DFT results

Ir7Sn intermetallic (space group Fm-3m, cubic), lattice fixed to that of Pt7Sn
functional: DFT-r2SCAN
density of states within about 0.2 eV of the Fermi energy: 0.831 states/eV per atom
modulus of rigidity (Hill average): 138.5 GPa
Hill Young's modulus EH: 346.9 GPa
elastic modulus C11: 389.9 GPa
elastic modulus C12: 155.0 GPa
elastic modulus C44: 154.7 GPa

MoCr4Al intermetallic (space group F-43m, cubic)
functional: DFT (LDA)
E_form: -0.07 eV per atom

AuAgRb2Cs2P2 (space group C2, monoclinic), +2.4% [010]/[100] shear strain
functional: DFT-HSE06
theoretical band gap: 1.62 eV

Pd2Cu3 intermetallic (space group I4/mmm, tetragonal)
functional: BEEF-vdW
density of states within about 0.2 eV of the Fermi energy: 0.288 states/eV per atom

Na2YSbO4 (space group P2/m)
functional: MACE-MPA-0 (machine-learned potential)
E_form: -2.16 eV per atom

hafnium zirconium vanadium selenide (Hf2ZrVSe8) (space group C2/m, monoclinic)
functional: rev-vdW-DF2
density: 6.409 g cm⁻³
average nearest-neighbor distance: 2.605 Å
lattice parameter a: 12.68 Å
lattice parameter b: 7.309 Å
unit-cell edge length c: 7.606 Å
lattice parameter β (conventional cell): 123.7 deg

scandium gallium aluminum antimonide (ScGa3Al3Sb7) (space group R3m, rhombohedral)
functional: DFT-r2SCAN
atomic volume: 30.1 Å³/atom

chromium tantalum niobium nitride (CrTa2NbN4) (space group R3m, rhombohedral)
functional: DFT-PBEsol
remark: doubtful: this method may have relaxed the cell to another structure than the given one
E_form: -0.97 eV per atom

CoRhNiAg (space group Cmm2), on the lattice of RuRhNiAg
functional: HSE12s
theoretical band gap: 0.00 eV

SeBr3 (space group Cm, monoclinic)
functional: r2SCAN+D3(BJ)
atomic volume: 31.4 Å³/atom

CoCs5SeO2 (space group P4/mmm, tetragonal)
functional: LDA+U
max. atomic spin moment ms: 1.842 Bohr magnetons

TiInTlKCl6 (space group R3, rhombohedral)
functional: DFT-HSE06
max. atomic spin moment ms: 0.880 Bohr magnetons

TaSn3S2Se6 (space group P3m1), at 3 GPa
functional: vdW-DF2
density of states within about 0.4 eV of the Fermi energy: 0.211 states/eV per atom

TaNbSn4 (space group I422), +1.5% biaxial strain in the (110) plane
functional: r2SCAN+SOC
density of states within about 0.2 eV of the Fermi energy: 0.569 states/eV per atom

strontium zirconium palladium antimonide (Sr2ZrPd3Sb4) (space group P-4m2, tetragonal)
functional: DFT (LDA)
atomic volume: 23.5 Å³/atom

SnAg3Au3In5 (space group P3m1)
functional: AM05
remark: doubtful: it includes the strain energy of another functional's geometry
E_form: -0.06 eV per atom